First-principles data

compound & space group & method & intraband plasma frequency [eV] & r.m.s. Fermi speed [×10⁵ m/s] & λ × ρ$_{0}$ [×10⁻¹⁶ Ω m²] & ω$_{p}$,min [eV] & largest principal plasma frequency [eV] & product of resistivity and electron mean free path along the most favourable axis [×10⁻¹⁶ Ω m²] \\
\hline
LaFe$_{4}$Zn$_{8}$ & I4/mmm & r²SCAN & 2.58 & 2.75 & 22.4 & 2.37 & 2.68 & 21.4 \\
BaPd$_{2}$In & P6$_{3}$/mmc & r²SCAN & 4.67 & 6.31 & 15.2 & 2.26 & 5.49 & 11.5 \\